WCl5 + Al(C2H5)3 → W(C2H5)Cl4 + Al(C2H5)2Cl (gas-phase ligand exchange) by CCSD(T)//ωB97X-D3(BJ) (remark: not checked against measurements; strong spin-orbit coupling is left out) => ΔH of reaction at 298 K -103.2 kJ/mol
Ru(acac)2 adsorbed on Al/Ru-terminated RuAl(110), acac: acetylacetonate by rev-vdW-DF2 => shortest Ru–Al bond length between adsorbate and surface 2.51 angstrom, shortest Ru-Ru bond length at the adsorbate/surface interface 2.81 angstrom, shortest C–Ru bond length between adsorbate and surface 2.21 angstrom, shortest O–Ru bond length between adsorbate and surface 2.12 angstrom, shortest O–Al bond length between adsorbate and surface 1.92 angstrom, max. C-C bond length (adsorbate) 1.52 angstrom
chlorine-passivated Si0.5Ge0.5(100)-2×1 surface with a single Cl bonded to every dimer atom, etch step (*Si)GeCl3 → *SiCl + GeCl2(g) (GeCl2 leaving; once the site has reacted with 2 HCl), starting coordination of the Ge site: 3 Cl at 2.15, 2.15, 2.15 Å + 1 Si at 2.43 Å, scissile bonds 2.15 and 2.43 Å, A_cell = 1.22 nm² by RPBE//r2SCAN+rVV10 (remark: r2SCAN+rVV10 missed its lab check on barriers; includes the strain of a crowded layer; may include the relief of strain in an etched pit; one random arrangement of the alloy) => E(TS) − E(adsorbed products) 1.70 eV
4H-SiC (P63mc), Pt on Si's site, 4H polytype, charge 0, spin 1, on the hexagonal site of Si, about Cs symmetry, nucleus: C with 3 Si at 1.85 to 1.86 Å and 1 Pt at 2.09 Å, 2.09 Å from the atom with the most spin by r2SCAN on HSE06 geometries (remark: the ground state is unsure) => integrated spin magnetization in the atom's Voronoi volume 0.260 electrons